V_O–2H complex near the interface of m-HfO2(001) on a-SiO2, d = 0.7 Å from interface 1 into m-HfO2
functional: HISS
remark: one site in one model; shallow levels aren't counted; the passivant doesn't stay bonded at the defect; a nearby site is lower; a lower state of another sort isn't counted; its depth differs with its charge
lowest-formation-energy charge state at the VBM of monoclinic HfO2: 4 e
equilibrium charge state q for E_F at the monoclinic HfO2 CBM: -2 e